First-principles data

DFT-HSE06 predicts that a (11-20)-oriented surface of BZO (BaZrO3) (R-3c) (11.8 Å film) has a specific surface energy of 1.21 J/m2.

WC gives a (1 0 0)-oriented surface of Pd7GaAs2 (I4/mmm) (7.9 Å film) (remark: doubtful: it includes the strain energy of another functional's geometry) a specific surface energy of 1.28 J/m2.

DFT-PBEsol gives the (311) surface of W (Pm-3n) (4.4 Å film) a specific surface energy of 3.75 J/m2. Measurements on W (bcc, Im-3m) find a mean surface energy of 2.8 J/m².

r2SCAN+SOC gives a (0 1 0)-oriented surface of SrCuBiSe3 (P21/m) (6.1 Å film) (remark: doubtful: it includes the strain energy of another functional's geometry) a specific surface energy of 0.57 J/m2.

EAM (force field) predicts that a (0 0 1)-oriented surface of AgCu (Cmmm) (9.6 Å film) has a specific surface energy of 1.22 J/m2.

PET-OMat-S (machine-learned potential) gives a (1 1 1)-oriented surface of Hf2Co6B (Fm-3m) (12.9 Å film) a specific surface energy of 2.28 J/m2.

DFT-PBEsol predicts that a (1 1 0)-oriented surface of cobalt(II) pyrophosphate (Co2P2O7) (C2/m) (15.0 Å film) (remark: doubtful: the cell isn't fully relaxed) has a specific surface energy of 0.35 J/m2.

BEEF-vdW predicts that a (0 0 1)-oriented surface of W4Mo3 (C2/m) (15.6 Å film) (remark: doubtful: it includes the strain energy of another functional's geometry) has a specific surface energy of 3.87 J/m2.

DFT-r2SCAN predicts that a (1 0 1)-oriented surface of Rh4CoAl5 (P4/mmm) (11.6 Å film) has a specific surface energy of 2.83 J/m2.

HSE12s gives a (0 0 1)-oriented surface of Ta5NbMo6 (Immm) (20.3 Å film) (remark: doubtful: it includes the strain energy of another functional's geometry) a specific surface energy of 3.04 J/m2.

optB88-vdW gives a (1 1 0)-oriented surface of MgHfNi2Bi2 (I-42d) (8.7 Å film) (remark: doubtful: it includes the strain energy of another functional's geometry) a specific surface energy of 1.26 J/m2.

DFT (LDA) predicts that a (1 0 0)-oriented surface of wurtzite-derived Mg2SbN3 (15.4 Å film) (remark: doubtful: it includes the strain energy of another functional's geometry) has a specific surface energy of 1.59 J/m2.